Calculated properties

Compound; Symmetry; System; Functional; Remark; Result; experiment
PtAg7; Fm-3m; -; PBEsol + SOC; -; room-temperature resistivity 2.8 micro-ohm cm; -
cubic perovskite RbMgF3; Pm-3m; holes; r2SCAN + SOC; -; "maximum PF/τ at room temperature 31 ×10¹⁰ W/(m K² s); maximum PF/τ at 600 K 49 ×10¹⁰ W/(m K² s); maximum PF/τ at 900 K 55 ×10¹⁰ W/(m K² s)"; -
andalusite (Al2SiO5); -; evaluated at temperature T = 300 K; DFT-r2SCAN; -; "κ_L along a 8.0 W/mK; lattice contribution to the b-axis thermal conductivity 13 W/mK; LTC along the c-axis 13 W/mK"; thermal conductivity 7.58 W/(m K) (andalusite, 293 K), thermal conductivity 7.57 W/(m K) (andalusite, 298 K, natural)
BaAuZn2Ge; I4mm; -; PBEsol + SOC; -; "v_F,rms 0.73 ×10⁶ m/s; ω_log 9.6 meV; Allen–Dynes root-mean-square phonon frequency ω_2 12 meV; λ⟨(ħω)²⟩ 64 meV²; phonon energy at 50% of the integrated e-ph coupling strength λ 9.7 meV; ħω_max 24 meV"; -
AgGaSnS4; I-4; at 300 K; r2SCAN+rVV10; -; "κ_ph 2.6 W/mK; isotopically pure κ_ph 2.6 W/mK; lattice thermal conductivity at a grain size of 100 nm 1.6 W/mK; lattice thermal diffusivity (D_lat) 1.6 mm²/s; volumetric heat capacity at constant volume 1.59 MJ/(m³ K); anharmonic phonon line width in % of frequency (heat-capacity-weighted average) 1.5"; -
La3InS6; P21212; at 600 K; DFT-r2SCAN; -; "phonon frequency below which 50% of the heat is carried for a grain size of 100 nm 49 cm^-1; phonon frequency below which 90% of the heat is carried for a grain size of 100 nm 117 cm^-1"; -
Ni(SeO3)2; P2_1/c; -; r2SCAN+U; -; "high-frequency relative permittivity 6.22; ionic permittivity 3.94; refractive index 2.49; birefringence Δn 0.344; normal-incidence reflectivity from ε_∞ 0.183; high-frequency polarizability α_∞ 17.8 Å³ per formula unit"; -
SrInAlTe4; P4/nbm; -; r2SCAN + SOC; The undoped crystal's own electrons and holes change the coefficient by 10 μV/K or more up to 10¹⁸ per cm³ at 900 K, and the second set's often at heavier doping and lower temperature too. Those values hang on the gap, and on giving electrons and holes the same relaxation time. r2SCAN usually makes a gap too narrow. HSE06 gives these bands a gap of 1.27 eV; "undoped electrical conductivity over relaxation time along the a axis at 600 K 0.00035 ×10¹⁸ per Ω m s; undoped electrical conductivity over relaxation time along the a axis at 900 K 0.015 ×10¹⁸ per Ω m s; intrinsic c-axis conductivity normalised by the relaxation time τ at 600 K 0.00076 ×10¹⁸ per Ω m s; intrinsic c-axis conductivity normalised by the relaxation time τ at 900 K 0.033 ×10¹⁸ per Ω m s"; -